Computed values

Compound	Symmetry	Case	Functional	Remark	Result
4H-silicon carbide	-	aluminum-on-carbon substitution (Al(C)), lowest-energy structure taken separately for each charge	DD-r2SCAN	the same atoms are lower as another defect; not checked against measurements	minimum principal component of the elastic dipole tensor, charge state -1, Fermi level at the valence band maximum (positive for expansion) 27.4 eV; P2 (principal elastic dipole components ordered P1 ≤ P2 ≤ P3, positive = expansive), q = -1, EF = E_VBM 27.4 eV; most positive principal value of the elastic dipole tensor for charge state -1, Fermi level pinned at the VBM (positive for an expansive defect) 33.2 eV
baddeleyite-type hafnium oxide	-	hydrogen–fluorine complex (Hᵢ–F(O)), lowest-energy structure taken separately for each charge	DD-r2SCAN	not checked against measurements	lowest eigenvalue of the elastic dipole tensor in charge state 0 (positive for lattice expansion) -2.7 eV; median of the three elastic dipole tensor eigenvalues for the defect with charge 0 (positive when the crystal tends to expand) 1.5 eV; maximum eigenvalue of the elastic dipole tensor Pij for q = 0 (positive = expansive) 5.6 eV
beta-gallium oxide	-	nitrogen–fluorine complex (N(O)–F(O)), lowest-energy structure taken separately for each charge	r2SCAN	not checked against measurements	lowest eigenvalue of the elastic dipole tensor in charge state 0 (positive for lattice expansion) 3.9 eV; median of the three elastic dipole tensor eigenvalues for the defect with charge 0 (positive when the crystal tends to expand) 5.1 eV; maximum eigenvalue of the elastic dipole tensor Pij for q = 0 (positive = expansive) 5.2 eV
wurtzite GaN	P63mc	interstitial Be, in its lowest form at each charge	r2SCAN	not checked against measurements	minimum principal component of the elastic dipole tensor, charge state +2, Fermi level at the valence band maximum (positive for expansion) 9.2 eV; P2 (principal elastic dipole components ordered P1 ≤ P2 ≤ P3, positive = expansive), q = +2, EF = E_VBM 9.3 eV; most positive principal value of the elastic dipole tensor for charge state +2, Fermi level pinned at the VBM (positive for an expansive defect) 9.3 eV
diamond cubic Si	Fd-3m	interstitial O next to interstitial O, in its lowest form at each charge	DD-r2SCAN	-	lowest eigenvalue of the elastic dipole tensor in charge state 0 (positive for lattice expansion) 4.6 eV; median of the three elastic dipole tensor eigenvalues for the defect with charge 0 (positive when the crystal tends to expand) 12.1 eV; maximum eigenvalue of the elastic dipole tensor Pij for q = 0 (positive = expansive) 19.9 eV
wurtzite AlN	P63mc	vacancy of Al, in its lowest form at each charge	r2SCAN	not checked against measurements	minimum principal component of the elastic dipole tensor, charge state -1, Fermi level at the valence band maximum (positive for expansion) -3.3 eV; P2 (principal elastic dipole components ordered P1 ≤ P2 ≤ P3, positive = expansive), q = -1, EF = E_VBM 7.7 eV; most positive principal value of the elastic dipole tensor for charge state -1, Fermi level pinned at the VBM (positive for an expansive defect) 11.4 eV
α-Al2O3	R-3c	C on O's site next to a vacancy of O, in the lowest form on its migration path	HSE06	a rival form or path lies close; not checked against measurements	lowest eigenvalue of the elastic dipole tensor in charge state 0 (positive for lattice expansion) 2.0 eV; median of the three elastic dipole tensor eigenvalues for the defect with charge 0 (positive when the crystal tends to expand) 18.1 eV; maximum eigenvalue of the elastic dipole tensor Pij for q = 0 (positive = expansive) 18.7 eV